Simulation summary

non-polar orthorhombic (Pbcn) ZrO2 with S on 6.25% of the anion sites, relaxed lattice, Zr₃₂O₆₀S₄ simulation cell by HSE06 on r²SCAN+rVV10 geometries (remark: not checked against measurements) => calculated bandgap (counting any defect levels) 4.24 eV
polar Pca2₁ phase of Hf₀.₅Zr₀.₅O₂ with 12.5 cat.% Sc and 6.25 cat.% W, σ = 0, single SQS configuration, Hf₁₃Zr₁₃Sc₄W₂O₆₄ by HSE06 (remark: not checked against measurements) => calculated bandgap (counting any defect levels) 3.93 eV
bilayer of PtSSe (Se-Pt-S from the bottom) on PtS₂ in AbC AcB stacking, stacking listed bottom to top, anions in uppercase, layers strained to a common in-plane lattice constant by optB86b-vdW (remark: not checked against measurements) => calculated bandgap 0.96 eV
(100)-oriented TiO₂/SnO₂ superlattice in the rutile structure, layers alternately 7 and 1 cation planes thick, unstressed cell, SG P2/m by HSE06 on r²SCAN+rVV10 geometries (remark: not checked against measurements; the rutile cell can't hold a distortion that may lower it) => calculated bandgap 3.43 eV